Computed values

- La3AuGe (space group #2): r²SCAN net moment 0.01 μB per atom
- AgRh5S8 (space group #216): r²SCAN magnetisation 0.094 T, spin polarisation at Fermi level 98 %
- Sc4Ir3Pt (space group R-3m): r²SCAN unscreened plasma energy of free electrons 5.37 eV, lowest plasmon 12.37 eV, plasmonic quality −ε1/ε2 at 633 nm 0.71, sunlight absorbed by an opaque piece 38 %, daylight through a 10 nm film 47 %, width of hyperbolic range 0.00 eV
- K2NaVCl6 (space group #225): r2SCAN+U+rVV10 largest spin moment within a sphere 1.74 μB
- BaCdCl4 (space group #125): r2SCAN+rVV10 mean electron mass 0.54 electron masses
- V2SeS3 (space group #12): r2SCAN+rVV10 shear modulus 20.6 GPa, Young's modulus 52.3 GPa, Poisson ratio 0.27, density 4.06 g/cm³, hydrostatic bulk modulus 32.1 GPa, universal anisotropy index 5.3
- Ba4Nb3O10 (space group #139): r²SCAN (remark: metallic, and in good metals electrons carry most of the heat) electronic thermal conductivity by Wiedemann Franz at 300 K 36 W/(m K), bulk over shear modulus 2.02, longitudinal sound speed 6.14 km/s, transverse sound speed 3.35 km/s, mean sound speed 3.74 km/s, Debye temperature 454 K, minimum lattice thermal conductivity 1.2 W/(m K)
- Ti6NbZn (space group #123): r²SCAN interband ε2 (0.5 eV) 81, interband ε2 (0.75 eV) 62, interband ε2 (1 eV) 48, interband ε2 (1.25 eV) 33, interband ε2 (1.5 eV) 29, interband ε2 (2 eV) 17
- FrTaCl6 (space group #15): r2SCAN + SOC valence spin splitting 0.00 meV, valence spin splitting coefficient α 0.00 eV Å, conduction spin splitting 0.00 meV, conduction spin splitting coefficient α 0.00 eV Å
- AlPSe4 (space group #16): r2SCAN+rVV10 computed band gap 1.83 eV
- SbP2 (space group #12): r2SCAN+rVV10 states at Fermi level with spin-orbit coupling 0.35 per eV per atom
- TiNi15Sb4 (space group P4/mmm): r²SCAN volume 12.3 Å³ per atom